Benchmark for Pd17Se15 (Pm-3m)

Debye temperature: calculated: r2SCAN meta-GGA 258 K | measured: 233.3 K (polycrystal, calorimetric, heat capacity)